First-principles data

* Q³ α-cristobalite SiO2(101) surface (4.9 SiOH nm⁻²), band of the symmetric N-C stretch of CH3 bonded to N (mixed with the rock of CH3 bonded to N; Si-N stretch of N bonded to two C and Si; the higher in wavenumber of 2 such; one mode per cell) at the reacting site after the step Hf-O-H* + SiH(NMe2)3 → Hf-O-SiH(NMe2)2* + HNMe2 (earlier: HfCl4 binds at O-H and loses Cl as HCl, then H2O replaces the grafted group's Cl with OH, releasing HCl (three times)), in-plane cell area of 1.6 nm²: r2SCAN+rVV10 (remark: not checked against measurements; the product may have lower forms) infrared intensity (per cell, field normal to the surface) 19 km/mol